DFT results

With vdW-DF, we obtain for Zr2TiSiO8 (space group #21) a theoretical electronic band gap of 2.62 eV.

With DFT-HSE06, we obtain for Mg2Pb3S3Se2 (space group #166) (ε_biax = +1% in the (10-10) plane) a theoretical Eg^dir of 1.434 eV, an E_strained − E_unstrained of 1.525 meV atom⁻¹ and a mean in-plane stress (negative in compression) of 1.010 GPa.

With HSE06+D3(BJ), we obtain for IO2F (space group #9) (ε_biax = +2% in the (010) plane) (remark: doubtful: it relaxed to a cell whose proportions differ from the given one's by over 8%) an atomic volume of 16.0 Å³/atom.

With DFT-HSE06, we obtain for Nb4Cr (space group #166) a heat of formation of 0.25 eV atom⁻¹.

Calculations on Cs3F2Cl (space group P-3m1) with DFT-PBEsol yield a polycrystalline shear modulus in the Voigt-Reuss-Hill approximation of 8.87 GPa, an isotropic Young's modulus in the Voigt–Reuss–Hill (VRH) scheme of 23.30 GPa, a C11 of 30.35 GPa, a C12 of 14.37 GPa and a C13 of 16.84 GPa.

With SevenNet-0 (machine-learned potential), we obtain for Y3BiO2S4 (space group #8) a Debye temperature ΘD from the average sound velocity of 277.8 K.

Calculations on Cs2HgGeS4 (space group #5) with PET-OMat-S (machine-learned potential) yield a heat of formation of -0.75 eV atom⁻¹.

Calculations on Y2VPO8 (space group I-4m2) with MN15-L yield a directional harmonic mean hole mass ⟨1/mh*⟩⁻¹ of 4.379 m₀.

Calculations on TiCuB (space group #164) with DFT-PBEsol yield an atomic volume of 11.3 Å³/atom.

Calculations on InGaPAs (space group #26) with AM05 yield a theoretical electronic band gap of 0.49 eV.

Calculations on Pd9Al2Cd (space group #164) with DFT-PBEsol yield a DOS within ~0.4 eV of EF of 0.805 states/eV per atom, a polycrystalline shear modulus in the Voigt-Reuss-Hill approximation of 50.39 GPa, an isotropic Young's modulus in the Voigt–Reuss–Hill (VRH) scheme of 138.5 GPa, a C11 of 274.8 GPa, a C12 of 144.3 GPa and a C13 of 129.5 GPa.

Calculations on PdAuIn2 (space group #123) with DFT-PBEsol (remark: without LO-TO splitting) yield a highest-frequency Γ mode without LO–TO splitting of 157 cm⁻¹.